Simulation summary

1. the reaction Rh(CH2CHCH2)(CO)2* + O* → Rh(CH2CHCH)(CO)2* + OH* on Rh(100): RPBE//rev-vdW-DF2 E_act vs. separately adsorbed reactants 0.88 eV
2. the reaction AlCl3* + CuI* → AlCl3I* + Cu* on Al/Cu-terminated θ-CuAl2(101): rev-vdW-DF2 (remark: this method missed its lab check; only an estimate, as no saddle converged; further bonds break past the saddle) E_act vs. separately adsorbed reactants 0.78 eV
3. reaction Cu(dmap)2* + H* → Cu(dmap)* + Hdmap* on Al/Cu-terminated η2-CuAl(001) (axes b < c < a), Hdmap: 1-dimethylamino-2-propanol, dmap: 1-dimethylamino-2-propoxide: rev-vdW-DF2 (remark: this method missed its lab check) E_act vs. separately adsorbed reactants 1.91 eV
4. the reaction Zn(C2H5)* + H* → Zn* + C2H6* on Pt(111): rev-vdW-DF2 (remark: this method missed its lab check) E_act vs. separately adsorbed reactants 0.89 eV